DFT results

| Formula | Space group | System | Functional | Result |
|---|---|---|---|---|
| Sr₂PoBr₂ | P3̄m1 | - | r2SCAN+rVV10 | Sr–Br nearest-neighbor distance 3.09 Å; Sr–Po nearest-neighbor distance 3.45 Å |
| NaFe₄Sb₁₂ | Im3̄ | - | r²SCAN | average net Bader charge per Na atom 0.85 e; average net Bader charge per Fe atom 0.05 e; average net Bader charge per Sb atom -0.09 e |
| TaSe2I2 | C2/m | - | r2SCAN+rVV10 | smallest selenium–selenium separation d_min 2.30 Å; Ta–Se nearest-neighbor distance 2.61 Å; Ta–I nearest-neighbor distance 2.97 Å |
| Pt₂AgZn₆ | C2/m | - | r²SCAN | real part of the dielectric function at 633 nm -12; imaginary part of the relative permittivity at 633 nm 16 |
| Sc₃Pd₇Si₄ | C2/m | - | r²SCAN | imaginary dielectric function ε2 (interband only) at 0.5 eV 76; imaginary dielectric function ε2 (interband only) at 0.75 eV 58; imaginary dielectric function ε2 (interband only) at 1 eV 37; imaginary dielectric function ε2 (interband only) at 1.25 eV 26; imaginary dielectric function ε2 (interband only) at 1.5 eV 22; imaginary dielectric function ε2 (interband only) at 2 eV 20 |
| Co₈Al | I4/mmm | - | r²SCAN | volume scaling exponent of the magnetic moment 0.41; hydrostatic bulk modulus 196 GPa |
| ScNbN₂ | P6₃/mmc | - | r²SCAN | energy above the convex hull 0.0 meV atom⁻¹; cohesive energy Ec 6.88 eV atom⁻¹; crystallographic density Dx 6.38 g cm⁻³ |
| Sc4GeTe4 | C2/m | - | r2SCAN+rVV10 | imaginary dielectric function ε2 (interband only) at 0.5 eV 0.52; imaginary dielectric function ε2 (interband only) at 0.75 eV 1.9; imaginary dielectric function ε2 (interband only) at 1 eV 3.4; imaginary dielectric function ε2 (interband only) at 1.25 eV 12; imaginary dielectric function ε2 (interband only) at 1.5 eV 15; imaginary dielectric function ε2 (interband only) at 2 eV 14 |
| Zn₅Ga₇ | C2/m | - | r²SCAN | CIELAB lightness L* 94; CIELAB a* -1; b* (CIELAB color) -1; C* 1 |
| Y₂MgPt₂ | Immm | - | r²SCAN | single-crystal elastic constant C11 160 GPa; single-crystal elastic constant C12 71.4 GPa; single-crystal elastic constant C13 81.8 GPa; single-crystal elastic constant C22 188 GPa; single-crystal elastic constant C23 56.6 GPa; single-crystal elastic constant C33 160 GPa |
| Ra₂InO₃Br | P4/nmm | - | r²SCAN | energy above the convex hull 0.0 meV atom⁻¹; cohesive energy Ec 4.55 eV atom⁻¹; crystallographic density Dx 7.68 g cm⁻³; formation energy per atom including spin-orbit coupling -2.384 eV atom⁻¹ |
| RbAuPaSe₃ | Cmcm | - | r2SCAN+rVV10 | cell volume per atom 28.4 Å³ per atom |
| Cu₃RuF₈ | P2₁ | 99Ru Mössbauer spectroscopy | r²SCAN | Ru Mössbauer shift δ (w.r.t. Ru metal) -0.73 mm/s; Ru Mössbauer quadrupole coupling constant e²qQ -1.07 mm/s; electric field gradient Vzz at Ru -13.8 ×10²¹ V/m²; quadrupole asymmetry parameter for ruthenium 0.56 |
| half-Heusler VCoSb | - | - | r²SCAN | electronic density of states N(EF) with SO coupling 0.96 per eV per atom |
| Mg₈Pt₆Sb | R3̄ | - | r²SCAN | unscreened intraband plasma energy 4.13 eV; smallest principal Drude plasma energy ħω_p 3.46 eV; lowest plasmon energy 14.96 eV; negative of the ratio of the real to the imaginary part of the permittivity at 633 nm 0.53; αs (opaque sample) 33 %; visible light transmittance of a 10 nm film 31 % |
| TiNb₂V | P4/mmm | - | r²SCAN | single-crystal elastic constant C11 176 GPa; single-crystal elastic constant C12 110 GPa; single-crystal elastic constant C13 114 GPa; single-crystal elastic constant C33 187 GPa; single-crystal elastic constant C44 18.5 GPa; single-crystal elastic constant C66 7.5 GPa |